Simulation summary

When YCo2B2 in Fddd is calculated with WC, the D(E) averaged from about 0.2 eV below to about 0.2 eV above EF is 0.469 states/eV per atom.

We ran BEEF-vdW on Zr3Sb in Pm-3m and found that its D(E) averaged from about 0.2 eV below to about 0.2 eV above EF is 1.393 states/eV per atom, its average vF is 3.080 10⁵ m/s, its isotropically averaged Drude plasma energy is 4.614 eV and its direction-averaged ρλ is 8.915 10⁻¹⁶ Ω m².

When Sc2HfAlN in P4/mmm is calculated with MS2, the D(E) averaged from about 0.2 eV below to about 0.2 eV above EF is 0.507 states/eV per atom.

We ran r2SCAN+SOC on FePdAl2 in P4/mmm and found that its D(E) averaged from about 0.2 eV below to about 0.2 eV above EF is 0.223 states/eV per atom.

We ran DFT-HSE06 on RhNiCu2 in Fm-3m (on the lattice of RhNiZn2) and found that its D(E) averaged from about 0.2 eV below to about 0.2 eV above EF is 0.512 states/eV per atom, its spin polarisation of the electronic states near the Fermi level is -54.26 % and its maximum local spin moment is 1.369 Bohr magnetons.

We ran PBEsol+SOC on YZrIn in I4mm and found that its D(E) averaged from about 0.2 eV below to about 0.2 eV above EF is 0.809 states/eV per atom and its average vF is 3.344 10⁵ m/s.

We ran vdW-DF-C09 on MnSnS4 in P2/m (applied [010]–[001] shear of +4.5%) and found that its D(E) averaged from about 0.2 eV below to about 0.2 eV above EF is 0.150 states/eV per atom, its spin polarisation of the electronic states near the Fermi level is -9.08 % and its maximum local spin moment is 2.864 Bohr magnetons.

When TiMoGe4 in Cmmm is calculated with DFT-PBEsol, the D(E) averaged from about 0.2 eV below to about 0.2 eV above EF is 0.420 states/eV per atom, the isotropically averaged Drude plasma energy is 4.586 eV and the direction-averaged ρλ is 13.96 10⁻¹⁶ Ω m².

We ran HSE12s on Ga2AlN2Sb in Cm and found that its D(E) averaged from about 0.2 eV below to about 0.2 eV above EF is 0.165 states/eV per atom.

When η-Ti3N2 in R-3m (at 15 GPa) is calculated with DFT-PBEsol, the D(E) averaged from about 0.2 eV below to about 0.2 eV above EF is 0.479 states/eV per atom.

We ran DFT (LDA) on YRuRh2C in P4/mmm and found that its D(E) averaged from about 0.2 eV below to about 0.2 eV above EF is 0.647 states/eV per atom.

We ran LAK on rock salt tantalum carbide in Fm-3m (uniaxial [111] strain of -1.5%) and found that its D(E) averaged from about 0.2 eV below to about 0.2 eV above EF is 0.295 states/eV per atom, its average vF is 10.15 10⁵ m/s, its strain-induced change in total energy is 3.560 meV/atom and its uniaxial stress (+ tensile, − compressive) is -6.768 GPa.